Computed values

When MeNH2 adsorbed on bare CoSi2(111), ending in a Si-Co-Si trilayer (molecular adsorption, coverage 0.91 nm⁻²) is calculated with vdW-DF2, the shortest adsorbate–surface N–Si distance is 2.05 Å.
We ran DFT (PBEsol) on a single In adatom on Ru(0001) (remark: the same calculation in r2SCAN+rVV10 missed its lab check on metal adatoms) and found that its adsorption energy relative to the free atom (negative = bound) is -3.517 eV.
When the etch step (*N)2SiF2 + HF(g) + NH3(g) → (*N)SiF3 + *NH + NH3(g) (HF breaking the Si-N back bond, with NH3 as the proton's relay; once the site has reacted with 1 HF) on a-Si3N4 surface at coverages of 4.3 nm⁻² for NH2 and 4.3 nm⁻² for NH (Si site, starting coordination 2 F (1.59, 1.61 Å) + 2 N (1.73, 1.75 Å), rupture of the 1.75 Å bond, lateral cell area 1.16 nm²) is calculated with RPBE//r2SCAN+rVV10 (remark: r2SCAN+rVV10 missed its lab check on barriers; a lower path may exist; its edge-sharing tetrahedra may be unusually reactive; one patch of a glass that a learned potential made; one site of one small amorphous model; the surface is metastable, as it has a lower form), the ΔE‡ relative to the adsorbed reactants is 1.69 eV, the barrier height relative to the separated reactants is 1.06 eV and the reverse barrier from the adsorbed products is 2.26 eV.
We ran HSE06 on r2SCAN+rVV10 geometries on layered hexagonal (held flat) GaN with Mg on 33.3% of the cation sites and Ta on 16.7% of the cation sites (stress-free, one quasi-random Ga24Mg16Ta8N48 cell) (remark: not checked against measurements) and found that its valence band offset relative to the wurtzite phase (anion-aligned) is -0.33 eV and its CBO with respect to the wurtzite phase (anion-aligned, positive if higher than in wurtzite) is -0.43 eV.
When one impact of a neutral 14.3 eV Xe atom on bare Pt(111) surface (projectile launched 45° from the normal, aimed to miss one top-layer platinum atom by 0.89 Å and another by 1.11 Å, 0 K substrate, taken when the projectile feels the strongest force) is calculated with RPBE on r2SCAN geometries (remark: not checked against measurements; one trajectory, not a mean), the system potential energy measured from that of the unperturbed target and the free projectile is 7.71 eV.
When the reaction O-H* + MoCl5 → O-MoCl4* + HCl at a full inhibitor layer of ethanol (bound by EtOH + OH* → C2H5O* + H2O; 4.1 per nm²), less one molecule per cell, on a-TiO2 (4.1 OH/nm²) (lateral cell area 1.46 nm², under 10 Pa of gas) is calculated with transition-state theory on r2SCAN+rVV10 (remark: not checked against measurements; from a constrained structure, not a true saddle; one patch of a glass that a learned potential made; the products lie above the transition state; with estimated vibrations), the log10 of the pre-exponential factor for the reaction from the adsorbed state in s⁻¹ at 400 °C is 13.2 and the log10 of the forward rate constant from the adsorbed state (s⁻¹) at 400 °C is 4.8.
When an O atom (bonded to 2 In and 2 Zn; 3.23 Å from the defect) at an O vacancy (charge 0; the missing O was bonded to 3 In and 1 Ga; nearest metals In at 2.0 Å, In at 2.1 Å, In at 2.3 Å, Ga at 2.6 Å and In at 3.5 Å) in amorphous In-Ga-Zn oxide (In:Ga:Zn = 5:1:3) is calculated with r2SCAN meta-GGA (remark: not checked against measurements; a learned potential made the glass; it may ionize in a larger cell; with the core hole its sign may differ), the ΔE_B(O 1s, initial state) with respect to the pristine-film O average is -0.03 eV and the initial-state O 1s core-level binding energy shift relative to the same atom in the defect-free structure is 0.16 eV.
We ran RPBE//rev-vdW-DF2 on the WO2(C2H4)Cl* fragmentation step giving WO2Cl* + C2H4* on an W(110) slab (remark: this method puts whole depositions too far uphill) and found that its Δ_rE for separately adsorbed species is -0.55 eV.
When Al(CH3)F2 adsorbed on Rh(211) is calculated with rev-vdW-DF2 (remark: this method missed its lab check; some starts fell apart, so it may be short-lived), the E_ads (negative if bound) is -1.86 eV and the formation energy relative to Al(s), CH4(g), HF(g) and H2(g) is -3.92 eV.
We ran r2SCAN+rVV10 on W adatom on a free-standing 1H-MoS2 monolayer with two neighbouring V_S2 column vacancies, top and bottom S missing in each (adsorption minimum, periodically repeated 77-atom sheet) and found that its top filled electronic level, measured from the vacuum level on the side where the atom sits is -5.50 eV and its lowest unoccupied level relative to vacuum on the atom side is -4.74 eV.
We ran r2SCAN + T-matrix and Boltzmann transport on Y(Ga) in ZnInGaO4 (R3m, No. 160) (ordered model, charge q = 0, n_def = 1×10²⁰ cm⁻³) (remark: this method missed its lab check; the real, disordered material conducts heat much less well) and found that its mode-averaged phonon-defect scattering rate at ν = 0.5 THz is 0.0047 ns⁻¹, its mode-averaged phonon-defect scattering rate at ν = 1 THz is 0.089 ns⁻¹, its mode-averaged phonon-defect scattering rate at ν = 1.5 THz is 0.62 ns⁻¹, its mode-averaged phonon-defect scattering rate at ν = 2 THz is 4.9 ns⁻¹, its mode-averaged phonon-defect scattering rate at ν = 3 THz is 41 ns⁻¹ and its mode-averaged phonon-defect scattering rate at ν = 4 THz is 43 ns⁻¹.
When a Si vacancy near the interface of pseudomorphic Si0.5Ge0.5 on Si(001) (3.5 Å into the Si0.5Ge0.5 from interface 1, at a site bonded to 2 Ge + 2 Si, Fermi level at the VBM of Si0.5Ge0.5, against Si) is calculated with HSE06 hybrid DFT (remark: one site in one model; not checked against measurements), the ΔH_f (q = 0) is 3.19 eV, the ΔH_f (q = -1) is 3.56 eV and the ΔH_f (q = -2) is 4.07 eV.
We ran DFT (PBEsol) on the band of the Si-H stretch of SiH bonded to two Ge and Si (one mode per cell) at the reacting site after the step SiH4(g) → SiH3* + H* (at the two atoms of one dimer (bare Si and bare Si)) on clean Si0.5Ge0.5(001)-2×1 (cell area 2.5 nm²) (remark: the product may have lower forms) and found that its bond length averaged over the stretching bonds is 1.508 Å.
When gaseous La(dmae)3 (dmae: 2-dimethylaminoethoxo) is calculated with PBE0-D3(BJ), the shortest La–O bond distance between the central atom and a ligand is 2.248 Å, the longest center-to-ligand La-O distance is 2.261 Å, the shortest La–N bond distance between the central atom and a ligand is 2.710 Å, the longest center-to-ligand La-N distance is 2.829 Å, the intrinsic atomic orbital (IAO) charge of the central La atom is 1.19 e and the Bader charge of the central La atom is 2.16 e.
We ran ωB97M-V/SMD//B3LYP-D4 with 12 explicit outer waters on the aqueous equilibrium [Co(OH)3(H2O)3] ⇌ [Co(OH)4(H2O)2]⁻ + H⁺ (remark: this method missed its lab check; the method's mean absolute error on like measurements is 1.6 log units) and found that its acid ionization constant (pK_a) at 25 °C is 8.9 and its standard reaction free energy ΔG° at 25 °C is 51.0 kJ mol⁻¹.
We ran ωB97M(2)//PBE0-D3(BJ) on the gas-phase reaction SiH3(iPr) → SiH4 + propene (remark: not checked against measurements) and found that its ΔH‡_298K for a single step is 338.2 kJ mol⁻¹.
We ran r2SCAN meta-GGA on hydrogen interstitial (H_i) in amorphous In2O3 (charge +1 (hydroxyl), O–In bond lengths 2.14, 2.28 and 2.34 Å, H to next O 1.52 Å) (remark: a learned potential made the glass; this method's wavenumbers just missed their lab check) and found that its harmonic O–H stretch wavenumber is 2522 cm^-1, its O–H bond distance is 1.027 Å and its net Bader charge of H is 0.63 e.
We ran a collision-limit estimate on ωB97M(2)//PBE0-D3(BJ) on the gas-phase reaction Si(iBu)F3 → SiF3 + iBu (remark: not checked against measurements) and found that its log10 of an upper bound on the high-pressure rate constant in s⁻¹ at 200 °C is -26.1, its log10 of an upper bound on the high-pressure rate constant in s⁻¹ at 300 °C is -18.1 and its log10 of an upper bound on the high-pressure rate constant in s⁻¹ at 400 °C is -12.4.
We ran one-shot HSE06 on r2SCAN+rVV10 orbitals and geometries on a free-standing (100) film of 6 cation layers cut from monoclinic (P21/c) HfO2 (with 4 H2O taken up on each face per 27 Å² cell) (remark: not checked against measurements; some molecules are loosely bound and turn easily; sensitive to the arrangement of H) and found that its shift in bulk-based ionization potential from the bare-slab value (averaged over both surfaces) is -0.20 eV.
We ran LAK on r2SCAN geometries on an O atom (bonded to 1 In and 2 Ga; 2.96 Å from the defect) at an O vacancy (charge 0; the missing O was bonded to 3 Ga; nearest metals Ga at 1.5 Å, Ga at 1.7 Å, Ga at 2.5 Å, In at 3.0 Å and Ga at 3.3 Å) in amorphous In-Ga oxide (In:Ga = 1:1) (remark: such values missed their lab check; a learned potential made the glass) and found that its ¹⁷O quadrupolar coupling constant C_Q is 5.39 MHz.
When a free-standing (101) film of 6 cation layers cut from tetragonal (P42/nmc) HfO2 (indexed on a 3.6 × 3.6 × 5.2 Å cell, bare, doped with 2 Dy for Hf and 1 O vacancy per 45 Å² cell, dopants in the outermost cation layer) is calculated with LDA on r2SCAN+rVV10 geometries (remark: not checked against measurements; the doped film is only metastable), the solution energy (taking up bixbyite Dy2O3 and giving off monoclinic HfO2) is -0.834 eV per Dy and the E_vac offset change vs. undoped film (dopant-side face − far face) is -0.13 eV.
When Zr(i) diffusion in Ge (path: the lowest for long-range travel, charge +2) is calculated with r2SCAN meta-GGA (remark: this method missed its lab check), the lowest principal value of the elastic dipole difference, saddle point minus orientation-averaged ground state (positive = expansive) is 2.8 eV, the intermediate principal value of the saddle-point elastic dipole tensor relative to the orientation-averaged ground state (positive = expansive) is 6.7 eV and the ΔP_max, largest principal elastic dipole of the transition state after subtracting the orientation-averaged ground-state dipole (positive for dilatation of the crystal) is 6.7 eV.
We ran ωB97M-V//PBE0-D3(BJ) on the gas-phase reaction ZnH(OH) → Zn + H2O (remark: not checked against measurements; the program warned about an electronic state) and found that its ΔH‡_298K for a single step is 282.3 kJ mol⁻¹, its one-step Gibbs energy of the transition state relative to the reactants at 298 K and 1 bar is 278 kJ mol⁻¹, its one-step Gibbs energy of the transition state relative to the reactants at 500 K and 1 bar is 275 kJ mol⁻¹ and its one-step Gibbs energy of the transition state relative to the reactants at 700 K and 1 bar is 272 kJ mol⁻¹.
We ran ωB97M-V//ωB97X-D3(BJ) on the gas-phase ion-pair formation e⁻ + InMe2(NC4H8) → InMe(NC4H8)⁺ + CH3⁻ + e⁻ (ligand: pyrrolidino) (remark: not checked against measurements) and found that its thermochemical onset at 0 K is 8.74 eV.